Li6Ge2O7 (P21/c) by r2SCAN shifted to the HSE06 gap → refractive index at 589 nm (at 39° from c) 1.67, refractive index at 589 nm (at 11° from a) 1.68, refractive index at 589 nm (along b) 1.68
hexagonal AuPdSr2As2 (P-6m2) by DFT (r2SCAN) → permittivity at 633 nm (ε1) 8.1, permittivity at 633 nm (ε2) 6.4
Pd4Cu2Zn (P1) by DFT (r2SCAN) → resistivity times mean free path along worst axis 18.3 ×10⁻¹⁶ Ω m²
monoclinic Ga3AgMg (P2_1/m) by DFT (r2SCAN) → permittivity at 633 nm (ε1) -23, permittivity at 633 nm (ε2) 30
tetragonal HgRbI (P4/nmm) by r2SCAN+rVV10 → field gradient Vzz (Rb) 3.01 ×10²¹ V/m², field gradient's asymmetry (Rb) 0.00, quadrupole coupling size (Rb) 9.70 MHz, highest NQR line (Rb) 4.85 MHz, field gradient Vzz (I) 1.01 ×10²¹ V/m², field gradient's asymmetry (I) 0.00
cubic UKS3 (Pm-3m) by r2SCAN+rVV10 → electrons per atom (filled shells, K 3p) 6.0, band centre from the valence band top (filled shells, K 3p) -13.28 eV, electrons per atom (filled shells, U 6d) 2.7, electrons per atom (filled shells, U 5f) 2.9, band centre from the valence band top (filled shells, U 5f) -1.10 eV, electrons per atom (filled shells, S 3p) 4.5
orthorhombic In2ZnSc (Cmcm) by DFT (r2SCAN) → width of hyperbolic range 0.00 eV, mean interband ε2 from 800 to 2500 nm 45
orthorhombic ZnEu2BaO5 (Pnma) by r2SCAN shifted to the HSE06 gap → onset of direct absorption at 1 per μm 2.98 eV, calculated onset above band gap 0.02 eV, onset of direct absorption at 10 per μm 3.08 eV, direct absorption at 589 nm 0.00 per μm, efficiency of an ideal solar cell 0.5 μm thick by direct absorption 4.8 %
NiPt2Cu4 (P1) by DFT (r2SCAN) → resistivity times mean free path along worst axis 22.4 ×10⁻¹⁶ Ω m², spin polarisation of current 51 %
monoclinic RbGaSe2O8 (C2/m) by DFT (r2SCAN) → mean Bader charge (Rb) 0.91 e, mean Bader charge (Ga) 2.12 e, mean Bader charge (Se) 3.01 e, mean Bader charge (O) -1.13 e
monoclinic Ta5InS8 (C2/m) by DFT (r2SCAN) → reflectance (450 nm) 36 %, reflectance (550 nm) 36 %, reflectance (633 nm) 38 %, reflectance (650 nm) 38 %
triclinic Yb2CdO6S (P-1) by DFT (r2SCAN) → sizes of spin moments (with spin-orbit coupling, Yb) 0.38 μB, net spin moment (with spin-orbit coupling) 0.78 μB per formula unit